## AgIn$_{12}$V$_3$O$_{28}$ in No. 1
DFT (r2SCAN) results
cell volume per atom: 12 Å³/atom